Simulation summary

Compound	Case	Functional	Remark	Length of the shortest silicon–carbon bond [Å]	Maximum Si–C bond length [Å]	Si–O bond length to the surface [Å]	z coordinate relative to the highest non-hydrogen atom of the slab without adsorbate [Å]
bare bixbyite Y2O3(111)	Si atom (in C3H9Si; bonded to 3 C, and to O of the surface) of reacted SiMe3Cl (split into C3H9Si (on O and Y) and Cl (on Y)), coverage 0.52 per nm²	r2SCAN+rVV10	other products may be lower	1.86	1.90	1.65	1.8